{"formula": "Rb2HfI2Cl4", "sg": "I4/mmm", "xc": "SevenNet-0 (machine-learned potential)", "remark": "doubtful: the cell and its end members may not have kept one structure", "formation energy referenced to the Fm-3m phases of Rb2HfCl6 and Rb2HfI6 [meV/atom]": 1.731}